* monoclinic Pd3PtBi4 in #8: r²SCAN mean Bader basin volume V_Bader of Pd 18.9 Å3, mean Bader basin volume V_Bader of Pt 21.5 Å3, mean Bader basin volume V_Bader of Bi 23.5 Å3
* triclinic C20H11ClN2O2 in #2: r2SCAN+rVV10 C 2p electron count per atom (filled states) 2.7, mean energy of the filled carbon 2p states measured from the valence band edge -5.02 eV, H 1s electron count per atom (filled states) 0.7, mean energy of the filled hydrogen 1s states measured from the valence band edge -5.84 eV, O 2p electron count per atom (filled states) 4.5, mean energy of the filled oxygen 2p states measured from the valence band edge -3.97 eV
* tetragonal Nb2CrMn in #123: r²SCAN Nb-4d N(EF) per eV per Nb atom 0.25, Cr-3d N(EF) per eV per Cr atom 0.63, Mn-3d N(EF) per eV per Mn atom 0.46
* monoclinic Ba2ZnBiAs in #11: r2SCAN+rVV10 mean Bader basin volume V_Bader of Ba 31.0 Å3, mean Bader basin volume V_Bader of Zn 22.2 Å3, mean Bader basin volume V_Bader of Bi 54.2 Å3, mean Bader basin volume V_Bader of As 39.3 Å3